Task: estimate the r²SCAN result for NbNi5Cu2 (I4/mmm, no. 139).
Answer: net moment 0.00 μB/atom

Q: What does r²SCAN give for Hg2PbSiP4 (I-4)?
A: The net moment is 0.00 μB/atom.

Task: estimate the r2SCAN+rVV10 result for ScTiSb (P4/nmm).
Answer: net moment 0.00 μB/atom

Task: estimate the HSE06 result for Sc2TiO5 (Pnma, no. 62).
Answer: net moment 0.00 μB/atom